At the r²SCAN level, Y2NiZn2 (C2/m, monoclinic) shows a N_4d(EF) of Y in states/(eV·Y atom) of 1.01, a N_3d(EF) of Ni in states/(eV·Ni atom) of 0.32 and a N_3d(EF) of Zn in states/(eV·Zn atom) of 0.011.